Ni12 Pt2 Si7 (space group P-6) by HSE06 (remark: doubtful: it relaxed to a cell whose proportions differ from the given one's by over 8%) → E_form -0.58 eV per atom